We ran a relaxation time of 10 fs in r²SCAN with spin-orbit coupling on cubic dicalcium germanide (temperature: 900, doping: 20) and found that its peak thermoelectric power factor (PF) for electrons at 900 K with a constant relaxation time of 10 fs is 40.4 μW/(cm K²) and its maximum p-type power factor at 900 K (τ = 10 fs) is 67.2 μW/(cm K²).